DFT results

Ti2MoAlC2 (P63mc, no. 186) was studied in DFT-HSE06, where its density of states within about 0.4 eV of the Fermi level equals 0.258 states/eV per atom.
ordered La3Zn0.5Cd1.5 (Amm2, no. 38) was studied in DFT-PBEsol, where its density of states within about 0.4 eV of the Fermi level equals 1.052 states/eV per atom, its shear modulus (Hill average) equals 19.25 GPa, its Young's modulus (Hill average) equals 49.18 GPa, its highest zone-centre vibration of the computed cell equals 128.3 cm⁻¹, its energy of mixing from La3Zn2 and La3Cd2 in the I4/mmm structure equals 8.345 meV/atom and its Poisson's ratio (Hill average) equals 0.277.
Within DFT (LDA), ZnPt2Si2 (C2/m, no. 12) is found to have a density of states within about 0.4 eV of the Fermi level of 0.272 states/eV per atom.
ordered ScSe0.5S0.5 (R3m, no. 160) was studied in rMS-RPBEl, where its density of states within about 0.4 eV of the Fermi level equals 0.319 states/eV per atom.
Within DFT-PBEsol, TiCo2Ga (I4/mmm) is found to have a density of states within about 0.4 eV of the Fermi level of 0.579 states/eV per atom, a spin polarisation near the Fermi level of 39.08 % and a largest spin moment on one atom of 0.579 μB.
GdFe2Si2 (I4/mmm, no. 139) was studied in PBEsol+U, where its density of states within about 0.4 eV of the Fermi level equals 0.934 states/eV per atom and its largest spin moment on one atom equals 6.898 μB.
Sr4Sc4In3Ga (I4mm) was studied in DFT-PBEsol, where its density of states within about 0.4 eV of the Fermi level equals 0.777 states/eV per atom, its shear modulus (Hill average) equals 18.41 GPa, its Young's modulus (Hill average) equals 47.28 GPa, its highest zone-centre vibration of the computed cell equals 223.5 cm⁻¹, its energy of mixing from SrScIn and SrScGa in the P4/nmm structure equals 4.015 meV/atom and its Poisson's ratio (Hill average) equals 0.284.
C4Nb5Mo3 (Cm, no. 8) was studied in BEEF-vdW, where its density of states within about 0.4 eV of the Fermi level equals 0.454 states/eV per atom and its energy of mixing from CMo2 and CNb2 in the P-3m1 structure equals -26.52 meV/atom.
Ta3VC4 (Pm-3m, no. 221) was studied in DFT-r2SCAN, where its density of states within about 0.4 eV of the Fermi level equals 0.435 states/eV per atom, its highest zone-centre vibration of the computed cell equals 653.9 cm⁻¹ and its energy of mixing from TaC and VC in the Fm-3m structure equals 25.06 meV/atom.
Within DFT-PBEsol, In6BiSbTe4 (C2/m, no. 12) is found to have a density of states within about 0.4 eV of the Fermi level of 0.360 states/eV per atom.
Ag10InSn (C2/m, no. 12) was studied in vdW-DF3-opt2, where its density of states within about 0.4 eV of the Fermi level equals 0.277 states/eV per atom.
LuCo2 (I41/amd, no. 141) was studied in DFT-HSE06, where its density of states within about 0.4 eV of the Fermi level equals 0.440 states/eV per atom, its spin polarisation near the Fermi level equals -48.48 % and its largest spin moment on one atom equals 1.600 μB.